With PBEsol, we obtain for orthorhombic ordered Ge0.625Sn0.375 in Pmm2, #25 a D_calc of 5.516 g/cm³, an average nearest-neighbour interatomic distance of 2.557 Å, an a-axis lattice constant of 4.244 Å, a b of 8.494 Å, a c of 6.007 Å and a Sn-site bond length averaged over the 4 nearest neighbours of 2.637 Å.